We ran DFT-LDA on P21/c-phase Hf<sub>0.5</sub>Zr<sub>0.5</sub>O<sub>2</sub> doped with germanium (3.12% of cations) and containing uncompensated oxygen vacancies (3.12% of oxygen sites) (fully relaxed Zr<sub>16</sub>Hf<sub>15</sub>GeO<sub>62</sub> supercell, one special quasi-random structure) (remark: not checked against measurements) and found that its shortest axis of the pseudocubic unit cell is 5.071 Å, its intermediate axis length of the pseudocubic unit cell is 5.143 Å and its largest pseudocubic lattice parameter is 5.250 Å.
When a C atom (bonded to H and 2 C; one of 4 alike) of intact adsorbed MgCp2 on pristine copper (111) substrate (coverage = 1.14/nm2) is calculated with r2SCAN ΔSCF on r2SCAN+rVV10 geometries (remark: its lab check passed, but had no case like this; partly dissociated, with a bond stretched by over 18%; at best metastable, as a reacted form is lower), the C 1s XPS peak position on a Fermi-referenced binding-energy scale calibrated with one measured line is 283.81 eV.
We ran ωB97M-V/SMD//B3LYP-D4 on the aqueous cleavage of the Si-O bond of Si(OSiH3)2F-OSiH3 (a cluster model of SiO2) by NH2O⁻ (3 further explicit waters, etchant at 1 mol/L, associative path) (remark: this method missed its lab check) and found that its Gibbs energy of activation at 25 °C taken as the largest increase from the reactants or any preceding minimum is 60.0 kJ mol⁻¹ and its log10(k<sub>Eyring</sub>/s⁻¹) per bond at 25 °C with 1 mol/L etchant is 2.3.
When a single silver atom on the (111) face of iridium is calculated with transition-state theory on PBEsol with r2SCAN+rVV10's prefactor (remark: the same calculation in r2SCAN+rVV10 missed its lab check on barriers; only a scale, as the barrier is under 3 kT), the jump rate per path along the easiest diffusion direction at 250 °C is 1e+11 s⁻¹ and the jump rate per path along the easiest diffusion direction at 400 °C is 1.8e+11 s⁻¹.
When the reaction Ru(CH3C(CH2)C(CH2)CH2)(CO)3* → Ru(CO)3* + CH3C(CH2)C(CH2)CH2* on Ru/Si-terminated CsCl-type RuSi(110) is calculated with harmonic transition-state theory on r2SCAN+rVV10//rev-vdW-DF2 (remark: the same calculation in rev-vdW-DF2 missed its lab check on barriers), the log10 k<sub>f</sub>(200 °C) in s⁻¹ is 3.6, the log10 k<sub>f</sub>(300 °C) in s⁻¹ is 5.4, the log10 k<sub>f</sub>(400 °C) in s⁻¹ is 6.7 and the log10 k<sub>b</sub> (s⁻¹ per site, unit coverages) at 300 °C is 4.4.
We ran r2SCAN+rVV10//rev-vdW-DF2 on SiFI* → SiF* + I* on Co/Si-terminated CoSi(100) (remark: not checked against measurements; the slab's lower magnetic state isn't used) and found that its energy change of the surface reaction, each species adsorbed on its own is 0.19 eV.
We ran RPBE//rev-vdW-DF2 on the reaction Si3H8* → SiH3SiHSiH3* + H* on Si-terminated CoSi2(111) precovered with 6.3 CH2CHCH2 per nm² (periodic surface cell of 1.12 square nanometres) (remark: the surface itself rearranges; the search may have missed a lower arrangement of the layer; the barrier may be too low, as DFT didn't follow the whole path; the reactant is unbound in this method, so this means little) and found that its activation energy from the adsorbed reactant is 2.84 eV.
When the reaction Ru(dmbd)(CO)3 → Ru(dmbd)(CO)2* + CO* (Ru(dmbd)(CO)3 = tricarbonyl(2,3-dimethylbutadiene)ruthenium) at a full inhibitor layer of 3-hexyne (bound by hexyne → C6H9* + ½ H2; 2.8 per nm²) on bare TiN(100) surface (1.78 nm² periodic slab model) is calculated with r2SCAN+rVV10 (remark: not checked against measurements; an unconfirmed saddle), the ΔE<sub>TS</sub> (vs. separated reactants) is 1.47 eV and the TS energy on the inhibited surface relative to that on the uninhibited surface, each at its best site is 2.47 eV.
We ran scalar-relativistic PBE0 on the He–Se pair (neutral atoms, isolated) (lowest-lying state found, measured from the free-atom dissociation limit) (remark: not checked against measurements) and found that its two-body interaction energy at 0.7 Å separation is 56.03 eV, its two-body interaction energy at 0.8 Å separation is 32.93 eV, its two-body interaction energy at 0.9 Å separation is 19.58 eV, its two-body interaction energy at 1 Å separation is 11.86 eV, its two-body interaction energy at 1.1 Å separation is 7.401 eV and its two-body interaction energy at 1.2 Å separation is 4.823 eV.
When an N atom (in C6H19N3Sn; bonded to 2 C and Sn; one of 2 alike) of reacted Sn(NMe2)4 (split into C6H19N3Sn (with H from the slab, on Si) and C2H6N (on Si)) on Si(100)(2×1) with 0.5 ML OH and 0.5 ML H paired on each dimer, with OH confined to one side of the row (coverage = 0.85/nm2) is calculated with r2SCAN ΔSCF on r2SCAN+rVV10 geometries (remark: its lab check passed, but had no case like this; other products may be lower), the BE(N 1s) relative to E<sub>vac</sub> of the surface prior to adsorption (single-line experimental calibration) is 402.74 eV.
We ran ωB97M-V//ωB97X-D3(BJ) on the dissociation of rearranged TeO<sub>2</sub>Cl⁺ into TeO<sub>2</sub>⁺ and Cl in the gas phase (remark: not checked against measurements) and found that its E<sub>diss</sub> at 0 K is 2.55 eV.
When a Ga atom (bonded to 5 O; 3.49 Å from the defect) at an O vacancy (charge 0; the missing O was bonded to 1 In and 2 Ga; nearest metals In at 1.4 Å, Ga at 2.0 Å, Ga at 2.5 Å, Zn at 3.5 Å and Ga at 3.5 Å) in a-InGaZnO (In:Ga:Zn = 2:3:1) is calculated with HSE06 on r2SCAN geometries (remark: such values missed their lab check; a learned potential made the glass), the gallium-71 quadrupolar coupling C_Q is -21.5 MHz.
We ran r2SCAN-D4//PBE0-D3(BJ) on the gas-phase reaction Sc(nacnac)3 → Sc(nacnac)2 + nacnac (nacnac: N,N'-dimethyl-2,4-pentanediiminato) (remark: not checked against measurements; the functionals disagree widely) and found that its bond dissociation enthalpy, ΔH_298 is 367.6 kJ mol⁻¹.
We ran r2SCAN+rVV10 on the reaction MoCl5 → MoCl4* + Cl* at a full inhibitor layer of butanal (bound by butanal → C4H7O* + ½ H2; 5.9 per nm²), less one molecule per cell, on clean (110) surface of molybdenum (1.54 nm² periodic slab model) (remark: not checked against measurements; the inhibitors move aside, over an unknown barrier; the top may be a constrained point on the way into the layer) and found that its ΔE<sub>TS</sub> (vs. separated reactants) is -1.01 eV.
When gaseous Ge(dmamp) (name: (1-dimethylamino-2-methyl-2-propoxo)germanium) is calculated with ωB97X-D3(BJ), the Ge–O separation is 1.844 Å, the Ge–N separation is 2.216 Å and the ∠N–Ge–O is 83 degrees.
We ran r2SCAN meta-GGA on an O atom (bonded to 2 In, 1 Ga and 1 Zn; 3.32 Å from the defect) at an O vacancy (charge 0; the missing O was bonded to 1 In and 2 Ga; nearest metals Ga at 1.6 Å, Ga at 1.6 Å, In at 2.1 Å, Zn at 3.2 Å and In at 3.2 Å) in a-InGaZnO (In:Ga:Zn = 2:1:1) (remark: not checked against measurements; a learned potential made the glass; with the core hole its sign may differ) and found that its ΔE<sub>B</sub>(O 1s, initial state) with respect to the pristine-film O average is -0.04 eV and its ΔE<sub>B</sub>(O 1s, initial state) with respect to the same site in the defect-free cell is 0.06 eV.
When an O atom (bonded to 3 In and 1 Ga; 3.98 Å from the defect) at interstitial H (charge -1; as a hydroxyl; nearest metals Ga at 2.3 Å, In at 2.6 Å, In at 2.7 Å, Ga at 2.7 Å and In at 2.9 Å) in amorphous In-Ga-Zn oxide (In:Ga:Zn = 2:2:1) is calculated with r2SCAN meta-GGA (remark: not checked against measurements; a learned potential made the glass; the structure isn't a minimum in HSE06; metals trap two of the electrons, and in HSE06 such forms are almost never as stable as charge +1; without the cell's charged background, about 0.2 eV higher per unit of positive charge; with the core hole its sign may differ), the ΔE<sub>B</sub>(O 1s, initial state) with respect to the pristine-film O average is 0.01 eV and the ΔE<sub>B</sub>(O 1s, initial state) with respect to the same site in the defect-free cell is -0.03 eV.
We ran DFT-LDA on w-AlN:Sc with Sc at 27.1% of cation sites (single-domain (0001) epitaxial film, 0% biaxial strain, alloy modeled by one Al<sub>35</sub>Sc<sub>13</sub>N<sub>48</sub> SQS) (remark: not checked against measurements) and found that its e33 is 2.50 C/m², its e31 is -0.79 C/m², its e15 is -0.29 C/m² and its effective thin-film piezoelectric coefficient e<sub>31</sub>,f is -2.34 C/m².
When an O atom (neighbours Zn at 1.84 Å (which has 3 O), In at 2.09 Å (6 O), In at 2.11 Å (6 O); 3.0 Å from the defect) at an O vacancy (charge 0; the missing O was bonded to 1 In, 1 Ga and 2 Zn; nearest metals Ga at 1.7 Å, In at 1.8 Å, Zn at 2.5 Å, Zn at 2.6 Å and Ga at 3.4 Å) in amorphous phase of InGaZnO<sub>4</sub> (270 K/ps quench) is calculated with r2SCAN meta-GGA (remark: such values missed their lab check; a learned potential made the glass), the ¹⁷O quadrupole coupling constant (C_Q) is 4.02 MHz and the EFG tensor asymmetry is 0.39.
We ran r2SCAN-D4//ωB97X-D3(BJ) on the electron-impact fragmentation of RuO<sub>2</sub>I gas into the cation RuOI⁺ and the atomic anion O⁻ (remark: not checked against measurements; a ground state's spin is unsure) and found that its reaction threshold energy from thermochemistry at 0 K is 12.79 eV.
We ran LAK on r2SCAN geometries on an O atom (bonded to 1 In and 3 Zn; 3.48 Å from the defect) at an O vacancy (charge 0; the missing O was bonded to 4 Zn; nearest metals Zn at 1.5 Å, Zn at 1.8 Å, Zn at 1.9 Å, Zn at 3.2 Å and Zn at 3.3 Å) in a-InGaZnO (In:Ga:Zn = 1:1:4) (remark: such values missed their lab check; a learned potential made the glass) and found that its ¹⁷O quadrupole coupling constant (C_Q) is 2.90 MHz.
We ran RPBE on rescaled rev-vdW-DF2 geometries on the Si-terminated IrSi(011) surface with one Si atom at 1.5 Å depth replaced by Ni (indexed with b < a < c) (remark: the same calculation in rev-vdW-DF2 missed its lab check on pure metals) and found that its formation energy of substitutional Ni with respect to elemental solid Si and ferromagnetic bulk Ni is 2.28 eV and its energy of the impurity at this site relative to the same kind of site 4.5 Å deep (negative means more stable here) is -0.41 eV.
When the aqueous conversion of [Ni(NH3)4(H2O)2]²⁺ (octahedral, triplet) to [Ni(NH3)4(H2O)]²⁺ (square pyramidal, triplet) (mass-balanced with liquid-phase water) is calculated with PBE0-D3(BJ)/SMD//B3LYP-D4 with no outer waters (remark: not checked against measurements), the change in standard Gibbs free energy at 25 °C is 11.2 kJ mol⁻¹.
When (1,3-cyclohexadiene)(p-cymene)ruthenium adsorbed on amorphous SiO<sub>2</sub> surface with an OH density of 4.1 nm⁻² (1.45 nm² periodic slab model) is calculated with r2SCAN+rVV10 (remark: not checked against measurements; one patch of a glass that a learned potential made; the slab has a lower form), the adsorption energy for molecular (undissociated) adsorption, negative if favourable is -1.28 eV.